First-principles data

Cu5Sn2 in P4/mmm (on the lattice of Pt5Sn2) was studied in WC, where its density of states within about 0.2 eV of the Fermi level equals 0.345 states/eV per atom.

Within r2SCAN meta-GGA, La3Ga2 in I4/mmm (-1.5% biaxial strain in the (001) plane) is found to have a density of states within about 0.2 eV of the Fermi level of 1.055 states/eV per atom, an energy relative to the unstrained cell of 1.786 meV/atom and a mean in-plane stress, positive in tension of -0.685 GPa.

Within r2SCAN+rVV10, SrAu3Zn2 in P6/mmm is found to have a density of states within about 0.2 eV of the Fermi level of 0.368 states/eV per atom.

Within HISS, Ta3Tl in P4/mmm (at 4.5 GPa) is found to have a density of states within about 0.2 eV of the Fermi level of 0.364 states/eV per atom and a mean Fermi velocity of 4.657 10⁵ m/s.

LaAuSb2 in P4/nmm (on the lattice of LaCoSb2) was studied in r2SCAN+rVV10, where its density of states within about 0.2 eV of the Fermi level equals 0.328 states/eV per atom.

IrCuMg4 in P4/mmm (on the lattice of IrCuIn4) was studied in HSE06 hybrid DFT, where its density of states within about 0.2 eV of the Fermi level equals 0.294 states/eV per atom.

Within HSE06 hybrid DFT, CaCu4Cd in F-43m (on the lattice of CaCu4In) is found to have a density of states within about 0.2 eV of the Fermi level of 0.426 states/eV per atom.

BaMgAu2 in R-3m was studied in r2SCAN+rVV10+SOC, where its density of states within about 0.2 eV of the Fermi level equals 0.489 states/eV per atom and its mean Fermi velocity equals 5.673 10⁵ m/s.

Within HISS, Sc3Ru2Zn in P4/mmm is found to have a density of states within about 0.2 eV of the Fermi level of 0.524 states/eV per atom.

Within GFN1-xTB (tight binding), Ge2Si2C in R3m (-1.2% biaxial strain in the (0001) plane) is found to have a density of states within about 0.2 eV of the Fermi level of 0.096 states/eV per atom, an energy relative to the unstrained cell of 3.115 meV/atom and a mean in-plane stress, positive in tension of -2.227 GPa.

Ag3Al5 in P4mm was studied in GGA-PBEsol, where its density of states within about 0.2 eV of the Fermi level equals 0.283 states/eV per atom.

Si5CGe4 in R3m (-2% uniaxial strain along [0001]) was studied in r2SCAN+SOC, where its density of states within about 0.2 eV of the Fermi level equals 0.050 states/eV per atom.

ScZrRuIr in F-43m was studied in HSE06 hybrid DFT, where its density of states within about 0.2 eV of the Fermi level equals 0.154 states/eV per atom.

Within GGA-PBEsol, CaRuNiO6 in P312 (on the lattice of BaRuNiO6) is found to have a density of states within about 0.2 eV of the Fermi level of 0.448 states/eV per atom, a spin polarisation near the Fermi level of 83.61 % and a largest spin moment on one atom of 0.939 μB.

MnRh2Al3 in P4/mmm was studied in SOGGA, where its density of states within about 0.2 eV of the Fermi level equals 0.473 states/eV per atom, its spin polarisation near the Fermi level equals -62.46 % and its largest spin moment on one atom equals 1.731 μB.

Within GGA-PBEsol, HfNb2N in P4/nmm (remark: doubtful: the average over energy may be far from the value at the Fermi level itself, and can even change the other way) is found to have a density of states within about 0.2 eV of the Fermi level of 0.790 states/eV per atom.